{"formula": "BiOsSe(010) slab", "sg": "#14", "case": "16.0 Å film", "xc": "PBEsol", "ionization potential (IP) [eV]": 4.53}
{"formula": "Ga2O7Ti2(010) slab", "sg": "#14", "case": "4.9 Å film", "xc": "WC", "remark": "doubtful: it includes the strain energy of another functional's geometry", "surface energy per unit area [J m⁻²]": 0.78}
{"formula": "LaSc3Zn4", "sg": "P4/mmm", "case": "neutral Sc vacancy (site 3 of 3), 32-atom cell", "xc": "r2SCAN", "DOS within ~0.4 eV of EF [states/eV per atom]": 0.878}
{"formula": "double perovskite AlCa2O6Ta(010) slab", "case": "5.4 Å film", "xc": "rev-vdW-DF2", "conduction band minimum below the vacuum level [eV]": 2.26}
{"formula": "HfNiAuAl", "sg": "P-3m1", "case": "Sc substituting for Hf, 1 in 8", "xc": "PBEsol", "substitution energy [eV]": -0.38}
{"formula": "Fe2RhTi(110) slab", "sg": "#216", "case": "4.2 Å film", "xc": "r2SCAN", "remark": "doubtful", "work function Φ [eV]": 4.36}
{"formula": "MnTa(110) slab", "sg": "#221", "case": "6.4 Å film", "xc": "r²SCAN+SOC", "DOS within ~0.2 eV of EF [states/eV per atom]": 0.777, "largest on-site spin moment [μB]": 2.735, "maximum absolute local orbital moment [μB]": 0.075}
{"formula": "AsCu5Se6", "sg": "#12", "case": "neutral selenium vacancy (VSe) (site 2 of 2), 36-atom cell", "xc": "r2SCAN", "DOS within ~0.4 eV of EF [states/eV per atom]": 0.446}
{"formula": "O4PbZr(110) slab", "sg": "#109", "case": "12.3 Å film", "xc": "HSE06", "ionization potential (IP) [eV]": 8.61}
{"formula": "Cu4LaSc(10-10) slab", "sg": "#191", "case": "14.6 Å film", "xc": "HSE06", "theoretical electronic band gap [eV]": 0.00}
{"formula": "CuNiRhTa(100) slab", "sg": "#119", "case": "3.8 Å film", "xc": "HSE12s", "theoretical electronic band gap [eV]": 0.00}
{"formula": "Al5Pd6(001) slab", "sg": "#71", "case": "19.3 Å film", "xc": "PBEsol", "work function Φ [eV]": 4.79}
{"formula": "NaCl-type InSe", "case": "substitutional gadolinium impurity at the indium site (GdIn), 1 in 16", "xc": "r2SCAN", "remark": "doubtful: it includes the strain energy of another functional's geometry", "substitution energy [eV]": -3.03}
{"formula": "Ti3NbCo2", "sg": "P4/mmm", "xc": "r2SCAN", "a [Å]": 2.999, "lattice parameter c [Å]": 9.605, "crystal density [g/cm3]": 6.812, "average nearest-neighbor distance [Å]": 2.612, "mean interatomic distance between niobium and its 8 nearest neighbouring atoms [Å]": 2.851}
{"formula": "Mg4NiRh", "sg": "#97", "case": "neutral magnesium vacancy (VMg), 24-atom cell, from the pure elements", "xc": "r2SCAN", "formation energy [eV]": 2.04}
{"formula": "Ac2CsF7", "sg": "#65", "xc": "r²SCAN+SOC", "remark": "doubtful: it includes the strain energy of another functional's geometry", "formation energy [eV per atom]": -4.13}